{"formula": "Al₃Ir intermetallic", "sg": "P6₃/mmc, No. 194", "case": "free-standing (112̄0) slab, 1.49 nm thick,, 7-layer slab", "xc": "PBEsol on rescaled r²SCAN geometries", "remark": "not checked against measurements", "excess energy with respect to bulk at 0 K [eV per atom]": 0.177, "energy relative to bulk, normalised to the nominal surface area (T = 0 K) [J/m2]": 1.38}
{"formula": "AuAl₂ intermetallic", "sg": "Fm3̄m, No. 225", "case": "free-standing (111) slab, 0.35 nm thick,, atomic layers: 3, termination: Al on Au (both surfaces), as-cut outer layer spacing: 0.87 Å", "xc": "r²SCAN", "remark": "not checked against measurements", "excess energy with respect to bulk at 0 K [eV per atom]": 0.627, "energy relative to bulk, normalised to the nominal surface area (T = 0 K) [J/m2]": 0.97}
{"formula": "RhAl", "sg": "Pm-3m", "case": "free-standing 5.05 nm thick (110) film, 24 atomic layers", "xc": "PBEsol on rescaled r²SCAN geometries", "remark": "not checked against measurements", "excess energy with respect to bulk at 0 K [eV per atom]": 0.065, "energy relative to bulk, normalised to the nominal surface area (T = 0 K) [J/m2]": 2.01}
{"formula": "PdSi", "sg": "Pnma", "case": "free-standing 1.23 nm thick (001) film, 16 atomic layers, both faces Si-terminated and cut 0.73 Å above the next Pd layer", "xc": "RPBE on rescaled r²SCAN geometries", "remark": "not checked against measurements", "excess energy with respect to bulk at 0 K [eV per atom]": 0.207, "energy relative to bulk, normalised to the nominal surface area (T = 0 K) [J/m2]": 1.35}
{"formula": "Pt₂Al₃ intermetallic", "sg": "P3̄m1, No. 164", "case": "free-standing [21̄1̄0] nanowire (d = 1.18 nm), 29-atom Al₁₇Pt₁₂ repeat unit", "xc": "r²SCAN", "remark": "not checked against measurements; partly reconstructed from the ideal cut", "formation energy per atom relative to the bulk compound at 0 K (chemical potential of excess atoms taken from platinum metal) [eV per atom]": 0.609, "E_excess/A_nominal at 0 K (surplus atoms vs. metallic Pt) [J/m2]": 1.81}
{"formula": "Cu2Al3", "sg": "P-3m1", "case": "free-standing 0.48 nm diameter [10-10] nanowire, 9 atoms per repeat, as Al5Cu4", "xc": "RPBE on rescaled r²SCAN geometries", "remark": "not checked against measurements; partly reconstructed from the ideal cut", "formation energy per atom relative to the bulk compound at 0 K (chemical potential of excess atoms taken from copper metal) [eV per atom]": 0.889, "E_excess/A_nominal at 0 K (surplus atoms vs. metallic Cu) [J/m2]": 1.14}
{"formula": "Al₂Sc intermetallic", "sg": "Fd3̄m, No. 227", "case": "free-standing (100) slab, 0.5 nm thick,, atomic layers: 5, termination: Al on both faces", "xc": "PBEsol on rescaled r²SCAN geometries", "remark": "not checked against measurements", "formation energy per atom relative to the bulk compound at 0 K (chemical potential of excess atoms taken from aluminum metal) [eV per atom]": 0.619, "E_excess/A_nominal at 0 K (surplus atoms vs. metallic Al) [J/m2]": 1.40}
{"formula": "zirconium silicide ZrSi₂", "sg": "Cmcm, No. 63", "case": "free-standing (110) slab, 1.19 nm thick,, atomic layers: 20, termination: Si on both faces, as-cut spacing to next Si layer: 0.37 Å", "xc": "RPBE on rescaled r²SCAN geometries", "remark": "not checked against measurements", "per-atom excess energy E_exc vs. bulk (0 K, extra atoms vs. diamond Si) [eV per atom]": 0.256, "0 K surface excess energy per nominal area with a diamond-cubic silicon reservoir for off-stoichiometric atoms [J/m2]": 1.44}
{"formula": "Ni", "sg": "Fm-3m", "case": "free-standing 0.46 nm diameter [110] nanowire, 4 atoms per repeat", "xc": "RPBE on rescaled PBEsol geometries", "remark": "not checked against measurements", "excess energy with respect to bulk at 0 K [eV per atom]": 1.160, "energy relative to bulk, normalised to the nominal surface area (T = 0 K) [J/m2]": 1.98}
{"formula": "tantalum phosphide TaP", "sg": "I4₁md, No. 109", "case": "free-standing (001) slab, 2.85 nm thick,, asymmetric slab of 20 atomic layers, Ta-terminated top surface", "xc": "RPBE on rescaled r²SCAN geometries", "remark": "not checked against measurements", "excess energy with respect to bulk at 0 K [eV per atom]": 0.159, "energy relative to bulk, normalised to the nominal surface area (T = 0 K) [J/m2]": 2.27}
{"formula": "Pd₂Al₃ intermetallic", "sg": "P3̄m1, No. 164", "case": "free-standing (101̄0) slab, 1.17 nm thick,, atomic layers: 10, termination: Al on both faces", "xc": "r²SCAN", "remark": "not checked against measurements", "formation energy per atom relative to the bulk compound at 0 K (chemical potential of excess atoms taken from aluminum metal) [eV per atom]": 0.247, "E_excess/A_nominal at 0 K (surplus atoms vs. metallic Al) [J/m2]": 1.45}
{"formula": "HfN", "sg": "Fm-3m", "case": "free-standing 0.62 nm diameter [100] nanowire, 12 atoms per repeat, as Hf6N6", "xc": "PBEsol on rescaled r²SCAN geometries", "remark": "not checked against measurements", "excess energy with respect to bulk at 0 K [eV per atom]": 1.031, "energy relative to bulk, normalised to the nominal surface area (T = 0 K) [J/m2]": 2.27}
{"formula": "Ni₂Al₃ intermetallic", "sg": "P3̄m1, No. 164", "case": "free-standing (101̄0) slab, 2.84 nm thick,, atomic layers: 25, termination: Al on both faces", "xc": "PBEsol on rescaled r²SCAN geometries", "remark": "not checked against measurements", "formation energy per atom relative to the bulk compound at 0 K (chemical potential of excess atoms taken from aluminum metal) [eV per atom]": 0.096, "E_excess/A_nominal at 0 K (surplus atoms vs. metallic Al) [J/m2]": 1.62}